DFT results

DFT-r2SCAN run on CoRuTa (P63/mmc, #194), (10-10) face, 7.3 Å thick layer finished: magnetization M = 0.2 μB/atom
DFT-r2SCAN run on Cr3CoTe8 (C2/m), sheet, 1 layer finished: magnetization M = 0.7 μB/atom
DFT-PBEsol run on SnFe3 (Pm-3m, #221), (1 1 1) face, 8.6 Å thick layer finished: magnetization M = 1.7 μB/atom
DFT-PBEsol run on Cu3Ni8 (C2/m, #12) finished: magnetization M = 0.4 μB/atom
BLYP+U+SOC run on Zn2EuSi2 (Fmmm, #69) finished: magnetization M = 1.4 μB/atom
DFT (LDA) run on Al3Co4Fe (P4/mmm, #123), (1 1 0) face, 10.0 Å thick layer finished: magnetization M = 0.6 μB/atom
DFT-HSE06 run on PdCo3Fe4 (I4/mmm, #139) finished: magnetization M = 2.3 μB/atom
PBEsol+U run on perovskite manganese titanate, (0 0 1) face, 10.2 Å thick layer (remark: not the ground state) finished: magnetization M = 1.0 μB/atom
r2SCAN+rVV10 run on AlGa2Co3 (P4/mmm, #123), (1 1 0) face, 4.0 Å thick layer finished: magnetization M = 0.7 μB/atom
DFT-r2SCAN run on Ir2Cr, film with its surfaces parallel to the (001) planes, thickness ≈ 8 Å, indexed as {0001} in the underlying hexagonal cell, Au substituted for the outermost Ir finished: magnetization M = 0.9 μB/atom
DFT-PBEsol run on LaTiGe (P4/nmm), (100) surface, 10.3 Å film finished: magnetization M = 0.1 μB/atom
DFT-r2SCAN run on AlNiCoNb (F-43m, #216), (1 1 0) face, 4.2 Å thick layer finished: magnetization M = 0.3 μB/atom